Computed values

- Ir self-diffusion along the coherent interface of Ir(111) with Ru(0001), matched at 1:1 surface cells, rotated by 0°, Ru strained by 0.5% and 0.5%: r2SCAN (remark: this method missed its lab check; an idealized interface; metastable, as the host can rebuild around the defect) formation energy of the Ir self-interstitial 8.67 eV